Computed values

Tersoff (force field) gives GeSi2 (space group Imma) ((001) biaxial strain, ε = -1%) a strain-induced change in total energy of 1.946 meV per atom and an average in-plane stress (tensile positive) of -1.507 GPa.

MACE-MPA-0+D3(BJ) (machine-learned potential) gives CdI2-type SiS2 (+3% biaxial strain parallel to (0001), zero out-of-plane strain) a strain-induced change in total energy of 26.62 meV per atom and an average in-plane stress (tensile positive) of 7.080 GPa.

PBEsol predicts that orthorhombic PbCsBr3 (+0.8% uniaxial deformation along [001]) has a strain-induced change in total energy of 0.125 meV per atom and a uniaxial stress σ (positive in tension) of 0.135 GPa.

PET-MAD-S 1.6 (machine-learned potential) predicts that ThLi2K2O4 (space group C2/m) ((001) biaxial strain, ε = -2.25%) has a strain-induced change in total energy of 5.513 meV per atom and an average in-plane stress (tensile positive) of -2.382 GPa.

HSE06 gives B19 RhMo (+2.4% uniaxial deformation along [010]) (remark: doubtful) a strain-induced change in total energy of 12.50 meV per atom.

PET-MAD-S 1.6+D3(BJ) (machine-learned potential) predicts that HfSrO3 (space group Cmcm) ((001) biaxial strain, ε = -2%) has a strain-induced change in total energy of 9.822 meV per atom and an average in-plane stress (tensile positive) of -5.825 GPa.

PET-MAD-S 1.6 (machine-learned potential) gives VP2 (space group C2/m) (+1.6% uniaxial strain along [001]) a strain-induced change in total energy of 3.222 meV per atom and a uniaxial stress σ (positive in tension) of 4.761 GPa.

PET-OMAD-S (machine-learned potential) predicts that W2ZrTa3 (space group P4/mmm) (+2% uniaxial deformation along [001]) has a strain-induced change in total energy of 3.555 meV per atom and a uniaxial stress σ (positive in tension) of 3.237 GPa.